{"formula": "Al2NP", "sg": "R3m", "case": "(11-20) surface, 6.9 Å slab", "xc": "PBEsol", "ionization potential [eV]": 5.27}
{"formula": "AlBN2", "sg": "Cm", "case": "(010) surface, 6.7 Å film", "xc": "HSE06@PBE", "ionization potential [eV]": 5.86}